| compound | method | remark | interface separation energy [J/m2] |
|---|---|---|---|
| tetragonal BAsO4 (100) with an orthorhombic PdSi (111) overlayer | r2SCAN+rVV10 | this method failed a lab check: work of separation | 1.33 |